First-principles data

formula, system, theory, remark, Bader charge of the reacting Ru atom at the transition state [e], Bader charge of the reacting O atom at the transition state [e], Bader charge of the reacting Hf atom at the transition state [e], Bader charge of the reacting N atom at the transition state [e]
bare ruthenium(0001), "reaction [C2H5O]* + Hf(NEtMe)4 → NEtMe* + [C2H5O]Hf(NEtMe)3 (Hf(NEtMe)4 = tetrakis(ethylmethylamido)hafnium) at a full inhibitor layer of ethanol (bound by EtOH → C2H5O* + ½ H2; 5.7 per nm²), 1.57 nm² supercell", r²SCAN+rVV10, an unconfirmed saddle, 0.21, -1.26, 2.48, -1.12